Simulation summary

Compound  Case  Theory  Remark  EB(F 1s) (adsorbate-free surface E_vac = 0, calibrated to one experimental line) [eV]
amorphous HfO2 with 6.7 F per nm²  surface F atom (bonded to Hf; accepting an H bond from O; 1.5 Å below the adsorbate-free surface's top heavy atom) beside intact adsorbed acetic acid, coverage 0.84 per nm²  r²SCAN ΔSCF on r²SCAN+rVV10 geometries  its lab check passed, but had no case like this; one small patch, and a learned potential made the glass; the surface is metastable, as it has a lower form; at best metastable, as a reacted form is lower; a bond of the surface opens  690.95